- tantalum tin boride (Ta4SnB3) in P6_3/mmc: r2SCAN meta-GGA imaginary part of the dielectric constant due to interband transitions at 0.5 eV 35, imaginary part of the dielectric constant due to interband transitions at 0.75 eV 36, imaginary part of the dielectric constant due to interband transitions at 1 eV 32, imaginary part of the dielectric constant due to interband transitions at 1.25 eV 30, imaginary part of the dielectric constant due to interband transitions at 1.5 eV 26, imaginary part of the dielectric constant due to interband transitions at 2 eV 17
- barium titanium molybdenum oxide (Ba3TiMoO8) in R3m: r2SCAN meta-GGA m_e* (∥ ab) 9.2 mₑ, conduction-band effective mass along c 6.5 mₑ
- Zr5Ru4Pt intermetallic in P4/mmm: r2SCAN meta-GGA imaginary part of the dielectric constant due to interband transitions at 0.5 eV 67, imaginary part of the dielectric constant due to interband transitions at 0.75 eV 42, imaginary part of the dielectric constant due to interband transitions at 1 eV 34, imaginary part of the dielectric constant due to interband transitions at 1.25 eV 28, imaginary part of the dielectric constant due to interband transitions at 1.5 eV 23, imaginary part of the dielectric constant due to interband transitions at 2 eV 17
- manganese chromium selenide (Mn3CrSe6) in R-3: r2SCAN meta-GGA mean atomic volume 21.1 Å3/atom